VPd14Al (space group P4/mmm), neutral V-on-Pd antisite (site 4 of 5), 32-atom cell / MS-PBEl / electronic density of states near the Fermi level (within about 0.4 eV) 0.977 states/eV per atom / spin polarization near the Fermi level 15.57 % / net μ$_{spin}$ per cell 3.845 Bohr magnetons / maximum site-projected spin moment 1.516 Bohr magnetons
Mg$_4$Au$_2$Sn (space group R$\bar{3}$m, #166), neutral vacant magnesium site (11-fold site), periodic cell with 28 atoms / r2SCAN+SOC / electronic density of states near the Fermi level (within about 0.4 eV) 0.335 states/eV per atom
Ag4Zn3 (space group Cmmm), neutral Ag vacancy (15-fold site), 28-atom cell / r²SCAN / electronic density of states near the Fermi level (within about 0.4 eV) 0.309 states/eV per atom
PtCu$_2$Ni$_4$ (space group P$\bar{1}$, #2) / HSE / electronic density of states near the Fermi level (within about 0.4 eV) 0.256 states/eV per atom / spin polarization near the Fermi level -13.17 % / maximum site-projected spin moment 0.935 Bohr magnetons